Simulation summary

We ran hybrid DFT (HSE06) on a substitutional lead impurity at the gallium site in GaAl<sub>2</sub>P<sub>3</sub> (P2<sub>1</sub>) (substituted fraction x = 1/4) and found that its calculated widest gap near the Fermi level is 1.121 eV and its calculated gap between filled and empty levels is 0.000 eV. When Mn<sub>2</sub>Ga<sub>3</sub> (P4/m) is calculated with PBEsol+DMFT, the largest lasting moment of a d shell in the paramagnet is 2.781 μB and the largest instantaneous moment of a d shell is 3.127 μB. When a (010) film of ScAsTe (about 8 Å thick (on the ordered crystal's own axes), with P for the outermost As) is calculated with DFT (r2SCAN), the electron affinity is 4.28 eV. When a substitutional phosphorus impurity at the silver site in chalcopyrite AgAlTe<sub>2</sub> (substituted fraction x = 1/8) is calculated with r2SCAN+rVV10 (remark: doubtful: it includes the strain energy of another functional's geometry), the substitution energy is 2.40 eV. When Pt<sub>2</sub>Co<sub>5</sub>Cu (Cmmm) is calculated with hybrid DFT (HSE06) (remark: doubtful: it relaxed to a cell whose proportions differ from the given one's by over 8%), the net magnetic moment is 1.43 μB/atom. We ran MS-B86bl on the (100) surface plane of LaCo<sub>2</sub>Ga<sub>5</sub> (Immm) (film thickness 9.9 Å) and found that its density of states within about 0.2 eV of the Fermi level is 0.636 states/eV per atom. When a substitutional chromium impurity at the lithium site (site 1 of 2) in hexagonal LiO (substituted fraction x = 1/36) is calculated with WC, the net spin moment of the cell is 3 μB and the largest spin moment on one atom is 1.395 μB. When TaV5 (P2/m) is calculated with PBEsol+DMFT, the largest lasting moment of a d shell in the paramagnet is 0.369 μB, the largest instantaneous moment of a d shell is 1.909 μB and the mass enhancement of the quasiparticles is 1.308. When a neutral vacancy on the copper sublattice (next to 7 Al and 3 Cu) in ZrCu<sub>5</sub>Al<sub>7</sub> (C2) (supercell of 26 atoms) is calculated with DFT (LDA), the density of states within about 0.4 eV of the Fermi level is 0.267 states/eV per atom. We ran DFT (r2SCAN) on a substitutional arsenic impurity at the tin site in La<sub>5</sub>AuSn<sub>2</sub> (Pbam) (substituted fraction x = 1/8) and found that its density of states within about 0.4 eV of the Fermi level is 0.921 states/eV per atom. When a (100) film of Y2Au2Pb (about 8 Å thick) is calculated with DFT-PBEsol, the lattice constant a is 7.338 Å, the lattice constant b is 7.947 Å, the mean distance to the nearest neighbour is 2.931 Å and the height between the outermost atoms is 6.224 Å. We ran SG4 on Cd<sub>2</sub>ZnS<sub>2</sub>Te (Imm2) and found that its mean electron effective mass is 0.09 m_e.